compound & symmetry & theory & cell volume per atom [Å^3/atom] \\
\hline
InNbO3 (indium niobium oxide) & R3m & PET-OMat-S (machine-learned potential) & 14.3 \\
MgZn4O5 & C2/m & r²SCAN+D4 & 9.6 \\
Pt3PdSi4 (platinum palladium silicide) & P21/m & r2SCAN meta-GGA & 15.0 \\
antiperovskite Sr3NSb & Pm-3m & PET-OMAD-S (machine-learned potential) & 27.0 \\